Within r2SCANh, rubidium tetratitanate [#12] is found to have a static εr of 18.
Zn2HfO4 [P4122] was studied in B3LYP, where its ion-clamped dielectric constant equals 3.88, its lowest zone-center optical phonon frequency equals 56 cm-1 and its top of the phonon spectrum at Γ with the LO–TO correction applied equals 678 cm-1.
Within r2SCAN, Sc4Ni2InSi4 [#12] is found to have a twice the first moment of the Eliashberg function α²F(ω) of 164 meV² and a r2SCAN logarithmically averaged phonon energy ħω_log, with the spin-orbit coupling correction if any of 21.9 meV.
CaCuSi2 (131) [#63] was studied in r2SCAN, where its work function φ equals 3.9 eV.